First-principles data

compound & space group & functional & result \\
\hline
tetragonal K$_2$Ca$_2$AsP & P$\bar{4}$m2 & r²SCAN+D3(BJ) & calculated smallest direct gap 1.845 eV \\
monoclinic NiCo$_5$ & P2/m & r²SCAN+rVV10 & density of states within about 0.2 eV of the Fermi level 0.891 states/eV per atom; spin polarisation near the Fermi level -71.02 %; largest spin moment on one atom 1.971 μB \\
monoclinic Rb$_2$BaCd$_2$O$_4$ & C2/m & DFT (PBEsol) & static permittivity 11.6 \\
tetragonal ZnY$_2$ & P4/mmm & DFT (LDA) & volume 23.8 Å³/atom \\